* ordered Ta₀.₂₅Nb₀.₇₅Se₂ in No. 10, uniaxially strained by +1.5% along [100], zero transverse strain: LDA DOS near EF (about ±0.4 eV) 0.626 states/eV per atom